| Crystal | Functional | Elastic constant (C11) [GPa] | Elastic constant (C12) [GPa] | Elastic constant (C13) [GPa] | Elastic constant (C22) [GPa] | Elastic constant (C23) [GPa] | Elastic constant (C33) [GPa] |
|---|---|---|---|---|---|---|---|
| gamma0-Li$_2$MgSiO$_4$ | DFT (r2SCAN) | 130 | 57.9 | 59.0 | 176 | 80.1 | 145 |